Calculated properties

Q: What does vdW-DF-C09 give for Ti5MoSi4 (P4/m)?
A: The calculated band gap is 0.0 eV.

Q: What does GGA-PBEsol give for Vac_K× in PdKH (Cmcm, no. 63) (36-atom supercell, elemental reference states) (remark: doubtful)?
A: The formation energy is 2.3 eV.

Task: estimate the r²SCAN result for Os₂U (P6₃/mmc, no. 194).
Answer: calculated band gap 0.0 eV

Q: What does PET-OMAD-S (machine-learned potential) give for Zr₅Sc₄ (I4/mmm, no. 139)?
A: The volume is 23 Å³/atom.